First-principles data

With rev-vdW-DF2, we obtain for atomic O adsorbed on Ni(111) a d_min(O–Ni), adsorbate O to surface Ni of 1.82 Å.